Simulation summary

| Formula | Symmetry | Case | Functional | Result |
|---|---|---|---|---|
| AcGaN2 | P2_12_12_1, No. 19 | - | DFT-r2SCAN | V/N 15.4 A^3/atom |
| Si3As11 | Pm, No. 6 | - | DFT-HSE06 | calculated VBM–CBM gap 0.92 eV |
| Be2PoTe | P3m1, No. 156 | temperature: 300 | Boltzmann equation in r2SCAN+rVV10 | average κ_lat (r2SCAN+vdW, 300 K) 38.0 W m⁻¹ K⁻¹; κ_lat along the lowest-conductivity axis (T = 300 K, BTE, r²SCAN) 26.54 W m⁻¹ K⁻¹; lattice thermal conductivity anisotropy ratio κ_max/κ_min at 300 K (BTE, r2SCAN) 1.65; mean relative spectral width of the phonon modes at 300 K from Boltzmann transport theory at the r²SCAN level 0.38 %; ratio of coherence conductivity κ_c to total lattice thermal conductivity κ_L at 300 K (BTE with the r2SCAN functional) 0.08 % |
| In2BiTe | P4/mmm, No. 123 | spin-orbit: if heavy | the bands' velocities (r2SCAN, with PBEsol's spin-orbit correction) | Drude plasma energy at the r2SCAN level, with any correction for the spin-orbit interaction 5.58 eV |
| Ti9Ge7 | I-42m, No. 121 | - | DFT-r2SCAN | E_form -0.64 eV atom⁻¹ |
| TaNb4Cd5 | Amm2 | - | DFT-r2SCAN | minimum over directions of the r2SCAN phonon-limited resistivity ρ at 300 K 29.54 μΩ cm; r2SCAN electrical resistivity anisotropy ratio (max/min) 3.89; phonon-limited resistivity at 77 K from the Ziman formula (r2SCAN) 7.91 μΩ cm; phonon-limited temperature coefficient of resistivity α (r2SCAN, 300 K) 0.351 % per K; electron transport lifetime τ_tr at 300 K (Drude model, r2SCAN) 5.6 fs; plasma energy ħω_p (r2SCAN) 4.53 eV |
| Li2Ti5N6 | R-3m | - | DFT-PBEsol | B_0 188 GPa |
| MgMnTeO6 | P-31c, No. 163 | - | DFT-r2SCAN | thermal-conductivity-weighted median phonon mean free path at 300 K from r2SCAN BTE calculations 48.7 nm; fractional four-phonon contribution to the inverse lifetime of heat-carrying phonons at 300 K from Boltzmann transport theory at the r2SCAN level 4.2 % |
| Heusler MgNi2Sb | - | - | DFT-PBEsol | magnetic moment 0.00 Bohr magnetons per atom |
| WIrGa | F-43m, No. 216 | - | DFT-r2SCAN | ρ_calc 14.39 g/cm³; energy relative to the most stable decomposition products 102 meV atom⁻¹; atomisation energy per atom 6.23 eV atom⁻¹ |
| Tl3InSb2Te2Se4 | P2/m, No. 10 | - | DFT-r2SCAN | ρ_calc 6.71 g/cm³; energy relative to the most stable decomposition products 42 meV atom⁻¹; atomisation energy per atom 2.77 eV atom⁻¹ |
| GdBiCr2O6 | Pmc2_1, No. 26 | - | DFT-r2SCAN | E_form -2.50 eV atom⁻¹ |
| Na3Li3Fe3(PO4)4 | I2_13, No. 199 | - | r2SCAN+U | min. optical phonon freq. 64 cm⁻¹ |
| Mg3Cd5Se16 | R-3, No. 148 | temperature: 600, bands: hse06, carriers: holes, doping: 19 | strained cells' levels (r2SCAN, without spin-orbit coupling) | hole deformation potential 1.1 eV |
| InGa3S4 | Cmce, No. 64 | - | r2SCAN+rVV10 | magnetic moment 0.00 Bohr magnetons per atom |
| ZrSnS(201) surface | P4/nmm, No. 129 | - | r2SCAN+rVV10 | surface energy 0.59 J/m² |